Within r²SCAN, a suspended (100)-oriented film, 0.7 nm in thickness, of orthorhombic Ru<sub>2</sub>Si (ruthenium silicide) [#62] (16 atomic layers, both faces Ru-terminated and cut 0.18 Å above the next Si layer, 300 K, current along [010]) (remark: not checked against measurements; magnetic here, unlike the bulk, perhaps spuriously; functionals differ widely on its moments) is found to have a ballistic conductance per width of 6.89 G₀/nm, a ballistic conductance per cross-sectional area of 0.760 ×10¹⁵ S/m², a ratio to the bulk's ballistic conductance per area of 1.01, a ratio to the bulk's conductivity (at the same constant relaxation time) of 0.835 and a share of the ballistic conductance in the majority spin channel of 54 %.

A free-standing 1.75 nm thick (100) film of CoSi [P213] (32 atomic layers, both faces Co/Si-terminated and cut 0.87 Å above the next Co/Si layer, with 5.2 O atoms/nm² adsorbed in an ordered layer on the top face, 300 K, current along the more conductive in-plane <100> axis) was studied in RPBE on rescaled r2SCAN geometries (remark: not checked against measurements), where its ballistic conductance per width equals 4.21 G₀/nm, its ballistic conductance per cross-sectional area equals 0.183 ×10¹⁵ S/m², its ratio to the bulk's ballistic conductance per area equals 2.43, its ratio to the bulk's conductivity (at the same constant relaxation time) equals 1.97 and its share of the ballistic conductance in the majority spin channel equals 57 %.

Within PBEsol on rescaled r2SCAN geometries, a suspended (10-10)-oriented film, 1.17 nm in thickness, of hexagonal elemental ruthenium [#194] (10 atomic layers, both faces Ru-terminated and cut 0.78 Å above the next layer, with 8.7 H atoms/nm² adsorbed in an ordered layer on the top face, 300 K, current along [0001]) (remark: not checked against measurements; functionals differ widely on its moments) is found to have a ballistic conductance per width (Fermi level shifted by -0.2 eV) of 13.9 G₀/nm, a ballistic conductance per width (Fermi level shifted by -0.1 eV) of 15.2 G₀/nm, a ballistic conductance per width (Fermi level shifted by +0.1 eV) of 14.4 G₀/nm and a ballistic conductance per width (Fermi level shifted by +0.2 eV) of 14.9 G₀/nm.

A suspended (0001)-oriented film, 1.28 nm in thickness, of hexagonal tungsten monocarbide [#187] (9 atomic layers, both faces W-terminated, with 6.8 O atoms/nm² adsorbed in an ordered layer on the top face, 300 K, current along [1-100]) was studied in PBEsol on rescaled r2SCAN geometries (remark: not checked against measurements), where its ballistic conductance per width equals 6.16 G₀/nm, its ballistic conductance per cross-sectional area equals 0.375 ×10¹⁵ S/m², its ratio to the bulk's ballistic conductance per area equals 1.24, its ratio to the bulk's conductivity (at the same constant relaxation time) equals 1.24 and its ratio to the clean film's ballistic conductance (along the same crystal direction) equals 0.882.

Within PBEsol + non-self-consistent spin-orbit coupling on rescaled r2SCAN geometries, a suspended (111)-oriented film, 2.96 nm in thickness, of cubic elemental tantalum [#229] (31 atomic layers, 300 K, current along [10-1]) (remark: not checked against measurements; functionals differ widely on its moments) is found to have a ballistic conductance per width of 29.5 G₀/nm, a ballistic conductance per cross-sectional area of 0.778 ×10¹⁵ S/m², a ratio to the bulk's ballistic conductance per area of 0.431 and a ratio to the bulk's conductivity (at the same constant relaxation time) of 0.202.

Within PBEsol on rescaled r2SCAN geometries, a suspended (100)-oriented film, 1.05 nm in thickness, of cubic intermetallic OsAl [#221] (7 atomic layers, both faces Al-terminated, 300 K, current along [010]) (remark: not checked against measurements) is found to have a ballistic conductance per width (Fermi level shifted by -0.2 eV) of 13.4 G₀/nm, a ballistic conductance per width (Fermi level shifted by -0.1 eV) of 13.5 G₀/nm, a ballistic conductance per width (Fermi level shifted by +0.1 eV) of 10.6 G₀/nm and a ballistic conductance per width (Fermi level shifted by +0.2 eV) of 8.35 G₀/nm.

Within PBEsol on rescaled r2SCAN geometries, a suspended (0001)-oriented film, 3.94 nm in thickness, of hexagonal titanium [#194] (17 atomic layers, 300 K, current along [1-100]) (remark: not checked against measurements; functionals differ widely on its moments) is found to have a ballistic conductance per width (Fermi level shifted by -0.2 eV) of 32.3 G₀/nm, a ballistic conductance per width (Fermi level shifted by -0.1 eV) of 33.2 G₀/nm, a ballistic conductance per width (Fermi level shifted by +0.1 eV) of 40.9 G₀/nm and a ballistic conductance per width (Fermi level shifted by +0.2 eV) of 51.9 G₀/nm.

A suspended (111)-oriented film, 0.61 nm in thickness, of cubic cobalt disilicide [#225] (6 atomic layers, both faces Si-terminated and cut 0.77 Å above the next Co layer, with 8.2 F atoms/nm² adsorbed in an ordered layer on the top face, 300 K, current along [1-21]) was studied in r²SCAN (remark: not checked against measurements), where its ballistic conductance per width (Fermi level shifted by +0.2 eV) equals 3.81 G₀/nm.

A free-standing 1.46 nm thick (110) film of PtAl2 [Fm-3m] (7 atomic layers, 300 K, current along [001]) was studied in PBEsol on rescaled r2SCAN geometries (remark: not checked against measurements), where its ballistic conductance per width equals 13.1 G₀/nm, its ballistic conductance per cross-sectional area equals 0.693 ×10¹⁵ S/m², its ratio to the bulk's ballistic conductance per area equals 0.752 and its ratio to the bulk's conductivity (at the same constant relaxation time) equals 0.538.

Within GGA-PBEsol, a free-standing 1.84 nm thick (110) film of Ni [Fm-3m] (15 atomic layers, 300 K, current along [001]) (remark: not checked against measurements) is found to have a ballistic conductance per width (Fermi level shifted by -0.2 eV) of 26.8 G₀/nm, a ballistic conductance per width (Fermi level shifted by -0.1 eV) of 29.0 G₀/nm, a ballistic conductance per width (Fermi level shifted by +0.1 eV) of 34.9 G₀/nm and a ballistic conductance per width (Fermi level shifted by +0.2 eV) of 30.3 G₀/nm.

A free-standing 0.69 nm thick (100) film of Al2Sc [Fd-3m] (7 atomic layers, both faces Al-terminated, 300 K, current along the more conductive in-plane <110> axis) was studied in PBEsol on rescaled r2SCAN geometries (remark: not checked against measurements; the relaxation wasn't fully converged; functionals differ widely on its moments), where its ballistic conductance per width (Fermi level shifted by -0.2 eV) equals 3.96 G₀/nm, its ballistic conductance per width (Fermi level shifted by -0.1 eV) equals 3.18 G₀/nm, its ballistic conductance per width (Fermi level shifted by +0.1 eV) equals 3.72 G₀/nm and its ballistic conductance per width (Fermi level shifted by +0.2 eV) equals 2.39 G₀/nm.

A suspended (001)-oriented film, 2.95 nm in thickness, of tetragonal niobium monoarsenide [#109] (20 atomic layers, unlike faces with the top one Nb-terminated, with 8.3 F atoms/nm² adsorbed in an ordered layer on the top face, 300 K, current along the more conductive in-plane <100> axis) was studied in r²SCAN (remark: not checked against measurements), where its ballistic conductance per width equals 8.68 G₀/nm, its ballistic conductance per cross-sectional area equals 0.228 ×10¹⁵ S/m², its ratio to the bulk's ballistic conductance per area equals 4.52 and its ratio to the bulk's conductivity (at the same constant relaxation time) equals 3.76.

Within r²SCAN, a suspended (100)-oriented film, 4.88 nm in thickness, of cubic intermetallic PtAl [#198] (40 atomic layers, both faces Al/Pt-terminated and cut 0.92 Å above the next Al/Pt layer, 300 K, current along the more conductive in-plane <100> axis) (remark: not checked against measurements) is found to have a ballistic conductance per width of 10.2 G₀/nm, a ballistic conductance per cross-sectional area of 0.163 ×10¹⁵ S/m², a ratio to the bulk's ballistic conductance per area of 0.804 and a ratio to the bulk's conductivity (at the same constant relaxation time) of 0.727.

Within r²SCAN, a suspended (010)-oriented film, 0.86 nm in thickness, of orthorhombic palladium monosilicide [#62] (5 atomic layers, 300 K, current along [100]) (remark: not checked against measurements) is found to have a ballistic conductance per width (Fermi level shifted by -0.2 eV) of 5.87 G₀/nm, a ballistic conductance per width (Fermi level shifted by -0.1 eV) of 6.05 G₀/nm, a ballistic conductance per width (Fermi level shifted by +0.1 eV) of 4.97 G₀/nm and a ballistic conductance per width (Fermi level shifted by +0.2 eV) of 4.25 G₀/nm.

Within PBEsol + non-self-consistent spin-orbit coupling on rescaled r2SCAN geometries, a suspended (112)-oriented film, 0.66 nm in thickness, of tetragonal niobium monophosphide [#109] (6 atomic layers, unlike faces with the top one Nb-terminated, with 3.4 H atoms/nm² adsorbed in an ordered layer on the top face, 300 K, current along [11-1]) (remark: not checked against measurements) is found to have a ballistic conductance per width (Fermi level shifted by -0.2 eV) of 1.97 G₀/nm, a ballistic conductance per width (Fermi level shifted by -0.1 eV) of 2.25 G₀/nm, a ballistic conductance per width (Fermi level shifted by +0.1 eV) of 2.57 G₀/nm and a ballistic conductance per width (Fermi level shifted by +0.2 eV) of 2.26 G₀/nm.

Within r²SCAN, a suspended (110)-oriented film, 0.48 nm in thickness, of orthorhombic zirconium disilicide [#63] (8 atomic layers, both faces Si-terminated and cut 0.37 Å above the next Si layer, 300 K, current along [001]) (remark: not checked against measurements; partly reconstructed from the ideal cut) is found to have a ballistic conductance per width (Fermi level shifted by -0.2 eV) of 3.08 G₀/nm, a ballistic conductance per width (Fermi level shifted by -0.1 eV) of 3.22 G₀/nm, a ballistic conductance per width (Fermi level shifted by +0.1 eV) of 3.22 G₀/nm and a ballistic conductance per width (Fermi level shifted by +0.2 eV) of 3.06 G₀/nm.

A suspended (001)-oriented film, 2.34 nm in thickness, of tetragonal tantalum monoarsenide [#109] (16 atomic layers, unlike faces with the top one Ta-terminated, 300 K, current along the more conductive in-plane <100> axis) was studied in r²SCAN (remark: not checked against measurements; a lower magnetic state may have been missed; the relaxation wasn't fully converged; magnetic here, unlike the bulk, perhaps spuriously), where its ballistic conductance per width equals 6.18 G₀/nm, its ballistic conductance per cross-sectional area equals 0.204 ×10¹⁵ S/m², its ratio to the bulk's ballistic conductance per area equals 5.01, its ratio to the bulk's conductivity (at the same constant relaxation time) equals 3.82 and its share of the ballistic conductance in the majority spin channel equals 47 %.